BaSr2In6O12 (space group No. 174) was studied in r²SCAN, where its net magnetic moment μ equals 0.00 μ_B/atom.
The (111) surface of Hf2Si (space group I4/mcm) was studied in LDA, where its WF equals 4.06 eV.
VFe14Ge (space group No. 221) was studied in r²SCAN, where its largest atom-resolved magnetic moment equals 2.73 μ_B, its magnetic polarization J equals 2.04 T and its spin polarization ratio at the Fermi energy (absolute value) equals 29 %.
CsLi2P (space group No. 59) was studied in r²SCAN, where its formation energy from the elements equals -0.65 eV atom⁻¹.
FeZn (space group No. 129) was studied in r²SCAN, where its largest atom-resolved magnetic moment equals 2.75 μ_B, its magnetic polarization J equals 0.00 T, its spin polarization ratio at the Fermi energy (absolute value) equals 0.00 % and its energy of the lowest non-ferromagnetic order relative to the ferromagnetic state equals -54 meV per magnetic atom.
FeCo6 (space group R-3) was studied in r²SCAN, where its mean specific surface energy of the Wulff polyhedron equals 2.50 J/m^2, its flatness of the equilibrium crystal shape equals 1.002, its elongation of the equilibrium morphology equals 1, its ECS sphericity equals 0.95 and its E_f of a 5 nm nanoparticle equals 0.212 eV atom⁻¹.
SrBe2P2(103) surface (space group No. 139) was studied in r²SCAN, where its E_vac − E_VBM equals 4.12 eV.
Within r²SCAN, scheelite-type NaCeMo2O8 (space group No. 82) is found to have a lowest antisite pair formation energy of 0.38 eV.
The (110) surface of W3Al2C (space group P4132) was studied in r²SCAN, where its E_surf equals 2.17 J/m^2.
Within r²SCAN+rVV10, gamma-MoNi3(001) surface (without spin polarization) is found to have an E_surf of 2.76 J/m^2.
DyCoSn2 (space group P4/nmm) was studied in r²SCAN+rVV10, where its elastic shear modulus equals 21 GPa and its Young's modulus equals 58 GPa.
MgTi3N4 (space group Cmmm) was studied in r²SCAN, where its net magnetic moment μ equals 0.00 μ_B/atom.
Within r²SCAN, Mg2In5 (space group No. 15) is found to have a B_0 of 43 GPa.
Within r²SCAN, pyrite-type GeN2 (space group Pa-3) is found to have a theoretical density of 6.53 g/cm3, a decomposition energy ΔE_d (compound minus competing phases) of 325 meV per atom and an atomization energy per atom of 4.29 eV atom⁻¹.
Rb2AgNbS4(012) surface (space group No. 70) was studied in r²SCAN+rVV10, where its E_surf equals 0.27 J/m^2.
Within HSE06, Ba2InO3Cl (space group P4/nmm) is found to have a theoretical direct gap E_g^dir of 4.09 eV and a theoretical band-gap energy (incl. SOC) of 3.39 eV.
Within r²SCAN+rVV10, Al2SeS2 (space group No. 9) is found to have a theoretical density of 2.92 g/cm3, a decomposition energy ΔE_d (compound minus competing phases) of 20 meV per atom and an atomization energy per atom of 4.42 eV atom⁻¹.
Within the study of a defect (r²SCAN+rVV10, against HSE06's band edges), Ni(i) in ReTe2 (space group No. 2) is found to have a ΔH_f of the defect at E_F = E_VBM + E_g/2 in its most favorable growth limit of 1.35 eV and a formation energy of the interstitial with the Fermi level at midgap, referenced to the pure element of 0.86 eV.
Within r²SCAN, the (010) surface of MgCoSi2 (space group Cmcm) (remark: on (010), N next to Mg, H to Si) is found to have a NH3 dissociation barrier relative to the adsorbed molecule at the r2SCAN level of 0.98 eV and a TS energy for NH3 bond scission calculated with the r2SCAN meta-GGA of -0.174 eV.
Within r²SCAN, La8Ir24GaAl15 (space group No. 35) is found to have a net magnetic moment μ of 0.00 μ_B/atom.
LaCd3As3 (space group No. 40) was studied in r²SCAN, harmonic, where its min ω_opt(Γ) (r2SCAN, < 0 if imaginary) equals -9 cm⁻¹, its max. phonon frequency at q = 0 (r2SCAN, without NAC) equals 226 cm⁻¹, its lowest cell-doubling phonon frequency (r2SCAN, negative if imaginary) equals -8 cm⁻¹, its most negative vibrational frequency with the r2SCAN meta-GGA (0 if all frequencies are real) equals -9 cm⁻¹ and its max. phonon freq. (r2SCAN) equals 239 cm⁻¹.
ZrIr2In7 (space group No. 139) was studied in r²SCAN, where its atomic volume equals 21.8 A^3/atom.
Fe4Ni15Sn (space group No. 83) was studied in r²SCAN, where its largest atom-resolved magnetic moment equals 3.20 μ_B, its magnetic polarization J equals 1.16 T, its spin polarization ratio at the Fermi energy (absolute value) equals 51 % and its energy of the lowest non-ferromagnetic order relative to the ferromagnetic state equals 52 meV per magnetic atom.
GdMnAl4 (space group No. 51) was studied in r²SCAN, where its B_0 equals 87 GPa.